Calculated properties

formula & symmetry & case & functional & remark & result \\
\hline
indium monophosphide & - & point defect Nb$_{In}$, q = +2, defect density 1×10²⁰ cm⁻³, without phonon-carrier scattering & r²SCAN + T-matrix and Boltzmann transport & this method missed its lab check on dopants that give free carriers & mean inverse phonon lifetime at 0.5 THz from the defect mass difference alone 0.0019 ns⁻¹; mean inverse phonon lifetime at 1 THz from the defect mass difference alone 0.041 ns⁻¹; mean inverse phonon lifetime at 1.5 THz from the defect mass difference alone 0.42 ns⁻¹; mean inverse phonon lifetime at 2 THz from the defect mass difference alone 3.4 ns⁻¹; mean inverse phonon lifetime at 3 THz from the defect mass difference alone 8.5 ns⁻¹ \\
adsorbed CH$_3$NCH$_2$ on Ni–Si-terminated NiSi(010) (lattice constants ordered b < a < c) & - & - & RPBE//rev-vdW-DF2 & the same calculation in rev-vdW-DF2 missed its lab check on binding energies & adsorption Gibbs free energy ΔG$_{ads}$(T, p) at T = 200 °C and p = 10 Pa, harmonic approximation -0.10 eV; adsorption Gibbs free energy ΔG$_{ads}$(T, p) at T = 300 °C and p = 10 Pa, harmonic approximation 0.18 eV; adsorption Gibbs free energy ΔG$_{ads}$(T, p) at T = 400 °C and p = 10 Pa, harmonic approximation 0.46 eV \\
Al1 Cu3 & Pmmn, #59 & point defect Cl$_{Cu}$, the 2b Cu site, with the a axis shorter than b & PBEsol + defect scattering theory & not checked against measurements & direction-averaged residual resistivity per atomic percent in the dilute limit 15.2 μΩ cm per at.% \\
polar Pca2₁ phase of HfO$_2$ with 6.25 cat.% Cr and compensating vacancies on 1.56% of O sites & - & unstressed, one Hf$_{30}$Cr$_2$O$_{63}$ special quasi-random structure, single-domain, long axis labelled 1, positive 3 along the polarization relative to the fluorite parent phase & DFT (LDA) & not checked against measurements & d33 -3.0 pm/V; d31 -1.0 pm/V; d32 -1.5 pm/V; d15 -1.4 pm/V; d24 6.8 pm/V; effective piezoelectric coefficient d33,f of a clamped film along c -3.91 pm/V \\